Calculated properties

## β-Ga2O3 [C2/m], P on O's site, on the O site with 4 Ga neighbours at a mean 2.01 Å, net spin 1 μB at charge +4 and 0 μB at charge +3
HISS results
remark: it has rearranged away from the named sites; one charge is never the lowest (negative U); the same atoms are lower as another defect; an unsure charge correction; the host also self-traps holes; such values missed their lab check
vertical emission energy if radiative (hole capture at charge +3): 0.71 eV
vertical photoionization energy (hole release from charge +4): 4.18 eV

## ceria (CeO2) [Fm-3m], Re on Ce's site, with the pure elements as reservoirs
r²SCAN with HSE06 band edges results
remark: not checked against measurements
formation energy with Fermi level in mid gap: 5.93 eV
most stable charge with Fermi level in mid gap: 3 e

## hydroxylated monoclinic HfO2(001), with 7.6 bridging OH per nm², then modified (OH replaced by Br: 0.9 per nm²), recoil ejection of HfBr from the surface, kick along the outward normal to the group HfBr as a whole, which has 6 Hf-O bonds to the surface and whose Hf lies 2.44 Å below the highest atom, 1.06 nm² cell at 0 K, one trajectory after a recoil of 17.0 eV
r²SCAN molecular dynamics results
remark: may be off, as the trajectory didn't conserve energy well
gain in potential energy (at 14.8 fs): 1.57 eV
gain in potential energy (at 31.3 fs): 3.11 eV
gain in potential energy (at 47.8 fs): 4.33 eV
gain in potential energy (at 65.8 fs): 5.95 eV
gain in potential energy (at 88.3 fs): 7.69 eV
gain in potential energy (at 115.3 fs): 8.76 eV

## bilayer of GaSe-type Ga2SSe (S-Ga-Ga-Se from the bottom) on PtSe2 in AbC CbbC stacking, sites lettered from the bottom, anions in capitals, strained to a common lattice
HSE06-D3(BJ) on r²SCAN+rVV10 geometries results
remark: not checked against measurements; sensitive to the layer spacing, which this method didn't relax
energy relative to AbC AccA stacking: 128.37 meV per unit cell

## hexagonal lanthanum(III) oxide [P-3m1, #164], (Zr_La–Al_La) defect complex, charge -1
r2SCAN results
remark: such values missed their lab check
initial-state O 1s binding-energy shift from the perfect crystal (one atom 1.3 Å from the defect's centre): 0.21 eV
initial-state O 1s binding-energy shift from the perfect crystal (one atom 1.4 Å from the defect's centre): 0.17 eV
initial-state O 1s binding-energy shift from the perfect crystal (mean over 2 atoms 2.7 Å from the defect's centre): 0.22 eV
initial-state O 1s binding-energy shift from the perfect crystal (mean over 2 atoms 2.9 Å from the defect's centre): 0.07 eV
initial-state O 1s binding-energy shift from the perfect crystal (mean over 2 atoms 3.7 Å from the defect's centre, the lower in value of 2 sorts there): -0.28 eV
initial-state O 1s binding-energy shift from the perfect crystal (one atom 3.7 Å from the defect's centre, the higher in value of 2 sorts there): 0.44 eV

## amorphous ternary oxide containing indium and zinc in a mole ratio of 1 to 3, In atom (bonded to 6 O; 3.69 Å from the defect) at interstitial H (charge -1; as H on metal; nearest metals Zn at 1.6 Å, Zn at 1.7 Å, Zn at 2.0 Å, Zn at 2.6 Å and Zn at 3.4 Å)
r2SCAN results
remark: not checked against measurements; a learned potential made the glass; usually not the lowest form at this charge; without the cell's charged background, about 0.2 eV higher per unit of positive charge; with the core hole its sign may differ
initial-state In 1s binding-energy shift (relative to its element's mean in the defect-free film): 0.11 eV
initial-state In 1s binding-energy shift (relative to the same atom without the defect): 0.05 eV

## amorphous In-Ga-Zn oxide (In:Ga:Zn = 4:1:1), In atom (bonded to 5 O; to 6 O without the defect; 2.00 Å from the defect) at an O vacancy (charge +2; the missing O was bonded to 4 In; nearest metals In at 2.0 Å, In at 2.6 Å, In at 2.6 Å, In at 2.7 Å and In at 3.6 Å)
HSE06 on r²SCAN geometries results
remark: such values missed their lab check, which had only other elements; a learned potential made the glass; includes a lasting rearrangement of the glass
quadrupole coupling C_Q of ¹¹⁵In: -259 MHz

## gaseous ZnMe(OSiH3), name: methyl(siloxo)zinc
binary-encounter-Bethe (BEB) theory on G0W0 levels//ωB97X-D3(BJ) results
remark: not checked against measurements
electron-impact ionization rate coefficient (Maxwellian electrons, kT = 2 eV): 2.1e-16 m³/s
electron-impact ionization rate coefficient (Maxwellian electrons, kT = 3 eV): 2e-15 m³/s
electron-impact ionization rate coefficient (Maxwellian electrons, kT = 5 eV): 1.4e-14 m³/s
electron-impact ionization rate coefficient (Maxwellian electrons, kT = 10 eV): 7.6e-14 m³/s

## a-InGaZnO4 (cooling rate 3 K/ps), Ga atom (bonded to 4 O; 3.65 Å from the defect) at interstitial H (charge -1; as a hydroxyl; nearest metals Ga at 2.3 Å, Zn at 2.4 Å, Zn at 2.5 Å, Zn at 2.6 Å and In at 2.6 Å)
r2SCAN results
remark: not checked against measurements; a learned potential made the glass; it may ionize in a larger cell; metals trap two of the electrons, and in HSE06 such forms are almost never as stable as charge +1; without the cell's charged background, about 0.2 eV higher per unit of positive charge; with the core hole its sign may differ
initial-state Ga 1s binding-energy shift (relative to its element's mean in the defect-free film): 0.03 eV
initial-state Ga 1s binding-energy shift (relative to the same atom without the defect): -0.07 eV

## the aqueous cleavage of the Ge-O bond of Ge(OH)-OGeOH (a cluster model of GeO) by H2O2 (keeping its O-O bond), 3 further explicit waters, etchant at 1 mol/L, associative path
LC-ωPBE-D3(BJ)/SMD//B3LYP-D4 results
remark: this method missed its lab check
Gibbs energy barrier at 25 °C (largest rise from the reactants or any minimum reached first, even off the path): 35.1 kJ/mol
log10 of the Eyring rate per bond in s⁻¹ (25 °C, 1 mol/L of etchant): 6.7

## BPSG (Si28B6P4O75 model, Si:B:P = 14:3:2), reaction P-O + HCl → P-Cl + H-O of one molecule with one P-O bond, at one 1.57 Å bond picked for a low transition state, with the attacked P bonded to 4 O, and the leaving O to 1 P and 1 Si at an angle of 151° to the bond
r²SCAN+rVV10 results
remark: this method missed its lab check on reaction energies; the glass is a bond-switching model
reaction energy (from the free gas and the empty glass, negative if favourable): -0.19 eV

## amorphous In-Ga-Zn oxide (In:Ga:Zn = 1:4:1), O atom (bonded to 1 In and 2 Ga; 2.55 Å from the defect) at an O vacancy holding one H (charge -1; as H on metal; the missing O was bonded to 3 Ga; nearest metals Ga at 1.7 Å, Ga at 1.7 Å, Ga at 1.7 Å, Ga at 3.5 Å and Ga at 3.7 Å)
HSE06 on r²SCAN geometries results
remark: such values missed their lab check; a learned potential made the glass; metals trap two of the electrons, and in HSE06 such forms are almost never as stable as charge +1
quadrupole coupling C_Q of ¹⁷O: 6.67 MHz

## amorphous 2:1:3 indium-gallium-zinc oxide, O atom (bonded to 3 In and 1 Zn at 2.12 to 2.25 Å), defect-free, quenched sample 6
r2SCAN results
remark: such values missed their lab check; a learned potential made the glass
quadrupole coupling C_Q of ¹⁷O: -2.33 MHz
field-gradient asymmetry η: 0.48

## cubic aluminum arsenide [F-43m, #216], lattice As atom given an initial recoil energy, bonded to 4 Al, 144-atom cell at 0 K, kicked about 3° off [110], 33° from pointing at a bonded neighbour, on a line that passes 0.2 Å from the As atom 4.0 Å ahead
r²SCAN molecular dynamics results
remark: not checked against measurements
threshold displacement energy (for any lasting damage): 31.1 eV
threshold displacement energy (for a Frenkel pair, not necessarily of the struck atom): 31.1 eV

## diamond-cubic Ge [Fd-3m], Nb on Ge's site, neutral, 1 unpaired electron, Nb relaxed off the site, like an interstitial beside a vacancy, 1e20 defects/cm³
r²SCAN + T-matrix and Boltzmann transport results
remark: this method missed its lab check; leaves out scattering by the defect's spin or reorientation; rough, as its electronic state depends on the k-points
mean phonon-defect scattering rate from the mass change alone (0.5 THz): 0.00086 ns⁻¹
mean phonon-defect scattering rate from the mass change alone (1 THz): 0.016 ns⁻¹
mean phonon-defect scattering rate from the mass change alone (1.5 THz): 0.13 ns⁻¹
mean phonon-defect scattering rate from the mass change alone (2 THz): 1.2 ns⁻¹
mean phonon-defect scattering rate from the mass change alone (3 THz): 2.1 ns⁻¹
mean phonon-defect scattering rate from the mass change alone (4 THz): 0.80 ns⁻¹

## gaseous Te(OH)2, name: dihydroxotellurium
binary-encounter-Bethe (BEB) theory on G0W0 levels//ωB97X-D3(BJ) results
remark: not checked against measurements
total electron-impact ionization cross section at 70 eV: 9.06 Å²
total electron-impact ionization cross section at 100 eV: 8.80 Å²
total electron-impact ionization cross section at 200 eV: 7.01 Å²
total electron-impact ionization cross section at 500 eV: 4.15 Å²
total electron-impact ionization cross section at 1000 eV: 2.52 Å²